{"compound": "monoclinic C13H14BrNO4", "space_group": "C2", "method": "r2SCAN+rVV10", "principal component of the electric field gradient at the nitrogen site [×10²¹ V/m²]": -3.18, "N quadrupolar asymmetry parameter η_Q": 0.13, "magnitude of e²qQ/h at the N site [MHz]": 1.57, "highest-frequency N NQR line [MHz]": 1.23, "principal component of the electric field gradient at the bromine site [×10²¹ V/m²]": 73.8, "Br quadrupolar asymmetry parameter η_Q": 0.07}
{"compound": "Co(NH3)2Cl2", "space_group": "C2/m", "method": "r2SCAN+U+rVV10", "B/G": 2.23, "longitudinal wave speed c_L [km s⁻¹]": 4.31, "transverse wave speed c_T [km s⁻¹]": 2.28, "mean sound speed [km s⁻¹]": 2.55, "T_Debye [K]": 346, "theoretical minimum κ_L [W/m-K]": 1.0}